Simulation summary

the hydroxylated MgO(111) surface (13.1 bridging OH per nm²) after substitution of 13.1 OH per nm² with Br (0.92 nm² surface cell) was studied in r2SCAN+rVV10 (remark: a rebuilt layer, which a real surface needn't reach; from a provisional projection), where its mean Br-Mg ICOHP (added Br bonded to 2 Mg) equals -1.43 eV and its mean Br-Mg bond order ICOBI (added Br bonded to 2 Mg) equals 0.23.